Relaxed structures from a DFT study of interstitial Ru in Al7BN8 (Cm)

They can include metastable forms and reference structures, such as a clean host or a free molecule. Learned potentials proposed many of the starting structures, and made any amorphous part.

A periodic cell (Al42B6N48Ru, charge +4, atomic moments summing to 1.8 μB), relaxed in r2SCAN with forces of up to 0.25 eV/Å left:
97
Lattice="9.7657 0 0.0055 4.8829 -9.1373 0.0027 -0.0177 0 -10.5579" pbc="T T T"
Al 9.714 -6.062 -10.545
Al 9.714 -0.047 -10.546
N 7.954 -3.055 -10.418
Al 2.724 -4.623 -9.776
Al 2.726 -1.487 -9.778
N 5.323 -4.566 -9.674
Al 7.183 -4.61 -9.694
N 5.324 -1.541 -9.675
Al 7.183 -1.5 -9.695
N 5.457 -7.69 -9.609
Al 7.335 -7.641 -9.623
N 10.34 -7.556 -9.605
Al 12.217 -7.606 -9.62
N 10.461 -4.571 -9.629
N 10.461 -1.537 -9.629
Ru 9.053 -3.054 -8.7
N 2.977 -4.558 -7.951
N 2.979 -1.557 -7.955
Al 4.872 -4.578 -7.863
Al 4.873 -1.531 -7.863
Al 9.804 -7.688 -7.844
Al 4.921 -7.558 -7.847
Al 10.855 -4.781 -7.823
N 7.725 -4.318 -7.825
N 7.723 -1.791 -7.827
Al 1.093 -1.329 -7.828
N 7.905 -7.653 -7.723
N 12.787 -7.594 -7.721
N 10.461 -3.055 -7.091
N 5.514 -6.047 -7.005
Al 7.364 -5.974 -6.967
Al 2.685 -3.055 -6.965
N 5.541 -3.054 -6.989
B 7.129 -3.054 -6.97
N 5.514 -0.061 -7.004
Al 7.364 -0.134 -6.967
N 5.791 -8.934 -6.898
N 10.674 -6.311 -6.895
B 7.277 -8.633 -6.715
B 12.161 -6.609 -6.716
N 7.87 -9.036 -5.382
N 12.754 -6.209 -5.379
N 7.792 -3.054 -5.418
Al 9.776 -9.132 -5.259
Al 4.893 -6.114 -5.263
N 7.981 -6.062 -5.251
Al 9.698 -3.054 -5.342
N 7.981 -0.045 -5.251
Al 4.953 -9.122 -5.213
Al 9.836 -6.123 -5.21
N 3.107 -3.054 -5.236
Al 4.981 -3.053 -5.204
Al 2.464 -4.581 -4.402
N 5.474 -4.61 -4.359
N 10.356 -4.548 -4.427
N 10.355 -1.559 -4.427
Al 2.463 -1.528 -4.403
N 5.475 -1.497 -4.358
Al 12.237 -7.725 -4.293
N 5.485 -7.597 -4.326
N 10.367 -7.648 -4.323
Al 7.355 -7.519 -4.295
Al 7.346 -4.583 -4.345
Al 7.347 -1.525 -4.345
Al 4.941 -7.648 -2.559
Al 9.824 -7.596 -2.556
Al 4.97 -4.58 -2.589
Al 9.812 -4.604 -2.637
N 3.047 -4.462 -2.582
N 3.045 -1.647 -2.583
Al 4.969 -1.527 -2.589
Al 9.813 -1.503 -2.637
N 12.793 -7.782 -2.489
N 7.911 -7.463 -2.491
N 7.911 -4.696 -2.501
N 7.912 -1.412 -2.5
B 2.488 -3.056 -1.986
N 10.63 -3.053 -1.939
Al 7.362 -9.128 -1.732
N 10.586 -9.132 -1.735
N 5.703 -6.111 -1.738
B 7.32 -6.108 -1.729
N 10.409 -6.07 -1.699
Al 12.245 -6.118 -1.729
N 5.568 -3.053 -1.732
Al 7.422 -3.055 -1.682
N 0.642 -0.036 -1.705
B 7.32 -0.002 -1.729
N 2.909 -3.056 -0.255
Al 10.629 -3.054 -0.154
N 7.833 -6.089 -0.083
Al 4.86 -3.054 -0.078
N 7.833 -0.021 -0.083
N 8.024 -9.069 -0.014
Al 9.886 -9.068 -0.012
Al 5.003 -6.178 -0.015
N 12.906 -6.176 -0.011

A periodic cell (Al42B6N48Ru, charge +2), relaxed in DD-RSH-CAM:
97
Lattice="9.7657 0 0.0055 4.8829 -9.1373 0.0027 -0.0177 0 -10.5579" pbc="T T T"
Al 9.866 -9.133 -10.535
Al 4.991 -6.134 -10.524
Al 9.727 -6.093 -10.542
N 12.88 -6.136 -10.521
N 8.022 -3.059 -10.495
N 3.114 -0.017 -10.542
Al 9.723 -0.023 -10.529
Al 2.597 -1.615 -9.834
Al 7.354 -4.662 -9.706
Al 2.537 -4.629 -9.66
N 5.387 -1.577 -9.661
N 5.484 -7.672 -9.607
Al 7.356 -7.686 -9.625
N 10.334 -7.59 -9.596
Al 12.231 -7.607 -9.614
N 5.481 -4.573 -9.62
N 10.404 -4.535 -9.629
Al 7.235 -1.546 -9.64
N 10.426 -1.521 -9.645
Ru 9.095 -2.971 -8.629
N 8.153 -4.81 -8.028
N 2.96 -1.841 -8.019
Al 4.843 -1.587 -7.879
Al 9.824 -7.71 -7.817
Al 4.938 -7.596 -7.847
N 12.813 -7.572 -7.767
N 3.044 -4.881 -7.792
Al 10.03 -4.868 -7.802
Al 4.969 -4.629 -7.838
Al 1.088 -1.455 -7.804
N 7.911 -7.773 -7.701
N 7.655 -1.711 -7.737
N 5.567 -6.107 -6.969
Al 7.405 -6.064 -6.966
Al 2.555 -3.314 -6.963
N 10.442 -3.137 -6.984
N 5.476 -0.095 -6.986
Al 7.343 -0.033 -6.956
N 5.808 -9.011 -6.9
N 10.673 -6.282 -6.922
B 12.275 -6.238 -6.949
N 5.625 -3.063 -6.94
B 7.081 -2.698 -6.766
B 7.267 -8.683 -6.695
N 7.859 -9.064 -5.358
N 12.769 -6.135 -5.374
N 7.782 -2.994 -5.404
Al 4.889 -6.108 -5.25
Al 9.709 -3.047 -5.299
Al 4.955 -9.131 -5.207
N 8.008 -6.077 -5.232
Al 9.883 -6.136 -5.211
N 3.096 -3.072 -5.246
Al 4.953 -3.068 -5.179
Al 4.881 -0.004 -5.249
N 7.979 -0.01 -5.233
Al 2.472 -4.577 -4.363
Al 7.351 -4.59 -4.351
N 10.349 -4.555 -4.388
Al 2.463 -1.564 -4.378
N 10.353 -1.554 -4.388
N 10.376 -7.661 -4.313
Al 12.253 -7.659 -4.326
N 5.484 -7.601 -4.316
Al 7.357 -7.529 -4.285
N 5.488 -4.611 -4.338
N 5.459 -1.506 -4.33
Al 7.334 -1.463 -4.3
Al 4.969 -4.593 -2.567
Al 9.821 -4.62 -2.614
N 3.047 -4.482 -2.551
Al 4.949 -1.549 -2.553
Al 9.833 -1.51 -2.608
N 12.791 -7.775 -2.481
Al 4.938 -7.65 -2.544
Al 9.842 -7.618 -2.543
N 7.918 -7.497 -2.493
N 7.919 -4.697 -2.513
N 3.037 -1.667 -2.546
N 7.919 -1.405 -2.488
N 10.625 -3.07 -1.862
B 2.497 -3.11 -1.812
N 5.704 -6.123 -1.714
B 7.334 -6.149 -1.702
N 10.424 -6.092 -1.692
Al 12.262 -6.114 -1.688
N 5.564 -3.071 -1.72
Al 7.397 -3.059 -1.688
N 0.649 -0.032 -1.694
Al 2.487 -0.015 -1.712
N 5.707 -0.014 -1.713
B 7.327 -0.006 -1.697
N 2.997 -3.139 -0.252
N 7.856 -6.156 -0.169
Al 10.039 -3.048 -0.167
N 7.839 -0.027 -0.079
Al 4.892 -3.101 -0.03

A periodic cell (Al42B6N48Ru, charge -1, atomic moments summing to 0.9 μB), relaxed in r2SCAN:
97
Lattice="9.7657 0 0.0055 4.8829 -9.1373 0.0027 -0.0177 0 -10.5579" pbc="T T T"
Al 0.034 0 -10.55
Al 5.014 -6.062 -10.53
Al 9.763 -6.099 -10.542
N 12.923 -6.075 -10.54
N 8.041 -3.063 -10.543
Al 9.898 -3.074 -10.528
Al 4.88 -3.038 -10.545
Al 5.063 0 -10.537
Al 7.373 -7.531 -9.785
Al 2.49 -1.607 -9.789
N 10.505 -7.588 -9.714
Al 12.342 -7.593 -9.664
N 5.622 -1.549 -9.717
Al 7.46 -1.545 -9.667
N 5.491 -7.623 -9.628
Al 2.515 -4.601 -9.621
N 10.391 -4.604 -9.613
N 5.509 -4.532 -9.616
Al 7.399 -4.537 -9.619
N 10.375 -1.512 -9.626
N 8.196 -6.995 -8.235
N 3.31 -2.142 -8.239
Al 5.061 -1.621 -7.954
Ru 3.116 0 -7.991
Al 9.945 -7.515 -7.95
Al 4.979 -7.608 -7.819
N 12.823 -7.538 -7.792
N 3.054 -4.842 -7.765
Al 4.951 -4.569 -7.843
Al 9.833 -4.568 -7.84
N 7.934 -4.296 -7.761
N 7.941 -1.6 -7.796
Al 9.863 -1.528 -7.817
N 5.566 -6.088 -6.978
N 10.653 -6.076 -6.983
B 12.253 -6.111 -6.988
Al 7.403 -5.954 -7.013
Al 2.52 -3.185 -7.016
N 5.768 -3.058 -6.985
B 7.367 -3.029 -6.989
N 10.449 -3.048 -6.976
N 5.474 0 -7.008
Al 7.352 -0.001 -6.971
N 5.571 -9.134 -6.808
B 2.206 0.001 -6.382
N 12.763 -6.12 -5.372
N 7.879 -3.02 -5.375
Al 4.882 -6.09 -5.268
N 8.002 -6.091 -5.264
Al 9.885 -6.099 -5.265
N 3.119 -3.047 -5.267
Al 5.002 -3.038 -5.268
Al 9.764 -3.047 -5.266
Al 4.812 0 -5.272
N 7.921 0 -5.21
Al 4.876 -9.136 -5.106
N 2.884 -0.001 -5.037
N 10.342 -7.639 -4.351
Al 2.498 -4.565 -4.388
N 5.502 -4.583 -4.366
Al 7.38 -4.573 -4.385
N 10.385 -4.553 -4.363
N 5.46 -1.497 -4.354
N 5.456 -7.567 -4.303
Al 12.218 -7.636 -4.337
Al 7.33 -7.502 -4.257
Al 2.446 -1.636 -4.261
N 10.338 -1.569 -4.302
Al 7.336 -1.503 -4.339
Al 9.842 -7.594 -2.563
N 7.926 -4.666 -2.564
Al 4.957 -4.556 -2.59
Al 9.838 -4.58 -2.587
N 3.045 -4.473 -2.567
Al 4.958 -1.542 -2.566
N 12.797 -7.743 -2.504
Al 4.939 -7.608 -2.534
N 7.928 -7.444 -2.486
N 3.044 -1.695 -2.489
Al 9.823 -1.528 -2.531
N 7.916 -1.396 -2.506
N 5.569 -9.136 -1.715
N 10.606 -9.136 -1.75
N 5.704 -6.072 -1.734
N 10.436 -6.078 -1.715
Al 12.272 -6.087 -1.693
B 7.365 -6.044 -1.731
B 2.483 -3.095 -1.735
N 5.553 -3.057 -1.718
Al 7.389 -3.051 -1.695
N 10.587 -3.063 -1.732
Al 2.529 -0.001 -1.735
B 7.355 -0.001 -1.719
N 7.876 -6.018 -0.244
N 2.993 -3.122 -0.246
N 7.94 -0.001 -0.147
N 3.196 0 -0.025
